DFT results

monoclinic Rb3Ce2PaSe6 (C2/m, #12)
functional: r2SCAN+rVV10
formation energy: -1.9 eV atom⁻¹

monoclinic Sr2Ti2O5 (Cc, #9)
functional: r2SCAN+U
formation energy: -3.2 eV atom⁻¹

rhombohedral Na2SrSnS4 (R3c, #161)
functional: r²SCAN
formation energy: -1.4 eV atom⁻¹

trigonal Cs3TlNp2O9 (P-3m1, #164)
functional: r²SCAN
formation energy: -2.3 eV atom⁻¹

tetragonal Pd2AuIn2 (P4/mbm, #127)
functional: r²SCAN
formation energy: -0.4 eV atom⁻¹

rhombohedral SnTaV3O12 (R3c, #161)
functional: r²SCAN
formation energy: -2.5 eV atom⁻¹

rhombohedral Bi2CdZrO6 (R3, #146)
functional: r²SCAN
formation energy: -2.0 eV atom⁻¹

orthorhombic nickel sulfate (Pmn21, #31)
functional: r2SCAN+U
formation energy: -1.5 eV atom⁻¹
expt.: NiSO4 (Cmcm): formation enthalpy -891 kJ/mol, or -1.54 eV/atom

monoclinic K3CrPu2Se6 (C2/m, #12)
functional: r2SCAN+rVV10
formation energy: -1.6 eV atom⁻¹

tetragonal SrCaSn2As2 (P4mm, #99)
functional: r2SCAN+rVV10
formation energy: -0.9 eV atom⁻¹

SrAgP (I41md)
functional: r²SCAN
formation energy: -0.8 eV atom⁻¹

tetragonal BaSr2LaRh (P4/mmm, #123)
functional: r²SCAN
formation energy: -0.2 eV atom⁻¹